Simulation summary

We ran MACE-MPA-0 (machine-learned potential) on Ni substituting for Pt in Mo6IrPt (Pm-3) (1 in 4) and found that its substitution energy is 0.71 eV. We ran PBEsol on orthorhombic NbV3O8 (C222, No. 21) (remark: doubtful: it includes the strain energy of another functional's geometry) and found that its energy of mixing from NbO2 and VO2 in the I41/amd structure is -19.62 meV/atom.